Simulation summary

According to PBEsol+DMFT, Ti₃VFe₄ in P4/mmm has a calculated band gap of 0.00 eV.
According to HSE06, Ag substituting for Ni in K3NiO2 in P41212 (1 in 4) has a unit cell dimension a of 6.096 Å, a lattice constant c of 13.95 Å, an average distance from the dopant site to its 2 nearest neighbors of 1.989 Å and a ΔV_atom/V_atom of 1.392 %.
According to PBEsol+DMFT, a nanosheet of MnRuSe₂ in P4̄m2 (thickness 1 layer) has a largest paramagnetic-state d-shell local moment at long times of 2.773 Bohr magnetons and a maximum short-time (τ = 0) d-shell moment of 3.206 Bohr magnetons.
According to BEEF-vdW, Se_{Te}[0] in In₅Te₂SeS₂ in C2/m (vs. pure elements, 30 atoms/cell) (remark: doubtful: it includes the strain energy of another functional's geometry) has an E_f of -0.53 eV.